{"formula": "BaGeLi2Se4", "sg": "I-42m, tetragonal", "xc": "r2SCAN+rVV10", "magnetic moment [μB per atom]": 0.00}